Simulation summary

With DFT-LDA, we obtain for CoRuAu₂ [I4̄m2, #119] a volume of 14.4 Å³ per atom.
Calculations on Cu₂NiSiO₄ [P2/m, #10] (+0.8% uniaxial strain along [001]) with r²SCAN yield a volume of 10.0 Å³ per atom.